First-principles data

Q: What does r2SCAN+rVV10 give for the Sn(100) (I4$_1$/amd)/TiAl$_3$(112) (I4/mmm) interface, lattice match 2?
A: The work of separation is 1.75 J/m², the shortest distance across is 2.78 Å and the contact potential is -0.0461 eV.

Q: What does r2SCAN+rVV10 with HSE06 band edges give for a SnO$_2$(100) (P4$_2$/mnm)/KAlF$_4$(001) (P4/mbm) junction?
A: The valence offset (film less substrate) is -1.24 eV and the conduction offset (film less substrate) is -8.08 eV.

Task: estimate the r2SCAN+rVV10 with HSE06 band edges result for an InSb(110) (F$\bar{4}$3m)/BaTiO$_3$(110) (P4mm) junction.
Answer: valence offset (film less substrate) 2.98 eV and conduction offset (film less substrate) -0.212 eV

Task: estimate the r2SCAN with HSE06 band edges result for HfY/ZrO$_2$ (remark: a learned potential made the glass; doubtful).
Answer: hole barrier 4.27 eV

Q: What does a dielectric-dependent hybrid+SOC give for the KNbO$_3$/LaAl$_{0.25}$Sc$_{0.75}$O$_3$ heterojunction grown on KTaO$_3$(001)?
A: The hole barrier from the first layer into the second is 0.101 eV, the calculated first layer's gap is 2.90 eV and the calculated second layer's gap is 6.28 eV.

Task: estimate the r2SCAN+rVV10 with HSE06 band edges result for Fm-3m NdS(100) on Cmcm BaZnOS(110), fit 2 (remark: this method failed a lab check: a barrier's change between two metals on one substrate; 4f levels left out).
Answer: electron barrier 0.861 eV and hole barrier 2.52 eV

Q: What does r2SCAN+rVV10 with HSE06 band edges give for a Ca$_4$As$_2$O(001) (I4/mmm)/CaF$_2$(111) (Fm$\bar{3}$m) junction?
A: The valence offset (film less substrate) is 6.14 eV and the conduction offset (film less substrate) is -1.50 eV.

Q: What does r2SCAN+rVV10 give for the Ta$_4$AlC$_3$(0001) (P6$_3$/mmc)/ZnSe(110) (F$\bar{4}$3m) interface (remark: this method failed a lab check: work of separation)?
A: The work of separation is 2.23 J/m².

Task: estimate the r2SCAN+rVV10 result for the SrTiO$_3$(110) (Pm$\bar{3}$m)/PbI$_2$(0001) (P6$_3$mc) [4H polytype] interface, lattice match 2.
Answer: work of separation 0.266 J/m², shortest distance across 3.27 Å and interface dipole 0.189 eV

Q: What does r2SCAN+rVV10 give for the Li$_2$CeN$_2$(0001) (P$\bar{3}$m1)/Ge$_2$Sb$_2$Te$_5$(0001) (P$\bar{3}$m1) interface?
A: The work of separation is 0.420 J/m², the shortest distance across is 2.72 Å and the interface dipole is -1.33 eV.

Q: What does r2SCAN+rVV10 give for the Re(0001) (P6$_3$/mmc)/GeO$_2$(10$\bar{1}$1) (P3$_1$21) interface?
A: The shortest distance across is 1.96 Å.

Q: What does r2SCAN+rVV10 give for Fm-3m Ca(110) on P213 RuGe(110)?
A: The shortest distance across is 2.78 Å and the interface dipole is -2.19 eV.

Q: What does r2SCAN+rVV10 give for the SrGa$_4$(101) (I4/mmm)/MoS$_2$(0001) (R3m) interface?
A: The shortest distance across is 2.97 Å and the interface dipole is -2.27 eV.

Task: estimate the DFT (r2SCAN) result for VZn$_2$ [#139].
Answer: largest atomic moment 1.63 μB, magnetisation 0.00 T, size of the spin polarisation at Fermi level 0.00 % and lead of parallel spins over the best other order -145 meV per magnetic atom

Q: What does r2SCAN+rVV10 give for the IrO$_2$(101) (P4$_2$/mnm)/MgF$_2$(101) (P4$_2$/mnm) interface, lattice match 2?
A: The shortest distance across is 2.03 Å and the interface dipole is 0.174 eV.

Task: estimate the r2SCAN+rVV10 result for the NbRuSb(100) (F$\bar{4}$3m)/BaS(100) (Fm$\bar{3}$m) interface.
Answer: work of separation 1.35 J/m², shortest distance across 2.62 Å and interface dipole 2.10 eV

Q: What does r2SCAN+rVV10 with HSE06 band edges give for Fddd Sc2S3(001) on P-3m1 HfSe2(0001)?
A: The valence offset (film less substrate) is 0.160 eV and the conduction offset (film less substrate) is 1.09 eV.

Q: What does HSE06+SOC give for Si0.3125Ge0.6875/Si0.125Ge0.875 on Si0.25Ge0.75(001)?
A: The electron barrier from the first layer into the second is 0.127 eV, the hole barrier from the first layer into the second is -0.169 eV, the calculated first layer's gap is 0.900 eV and the calculated second layer's gap is 0.858 eV.

Task: estimate the r2SCAN+rVV10 result for Fm-3m Co2MnAl(111) on Fm-3m Cu(111), fit 2.
Answer: work of separation 3.50 J/m², shortest distance across 2.28 Å and contact potential -0.860 eV

Q: What does DFT (r2SCAN) give for Ni$_3$Zn/HfSiO$_4$ (remark: a learned potential made the glass)?
A: The work function of the parted electrode is 4.23 eV and the unrelaxed work of separation is 0.812 J/m².

Task: estimate the a dielectric-dependent hybrid+SOC result for the BaHf$_{0.75}$Ti$_{0.25}$O$_3$/LaAl$_{0.5}$Y$_{0.5}$O$_3$ heterojunction grown on PrScO$_3$(001) (remark: this method failed a lab check: barrier for electrons).
Answer: electron barrier from the first layer into the second 2.40 eV

Task: estimate the a dielectric-dependent hybrid+SOC result for the SrSn$_{0.25}$Ge$_{0.75}$O$_3$/SrHf$_{0.25}$Ge$_{0.75}$O$_3$ heterojunction grown on SrHf$_{0.25}$Ge$_{0.75}$O$_3$(001) (remark: this method failed a lab check: barrier for electrons).
Answer: electron barrier from the first layer into the second 1.60 eV

Task: estimate the r2SCAN+rVV10 result for Imm2 Cu2SnTe3(101) on Pnma BiCuS2(001) (remark: this method failed a lab check: work of separation).
Answer: work of separation 0.643 J/m²

Task: estimate the r2SCAN+rVV10 result for the InPO$_4$(112) (Cmcm)/Sr$_3$P$_4$(100) (Fdd2) interface.
Answer: shortest distance across 2.37 Å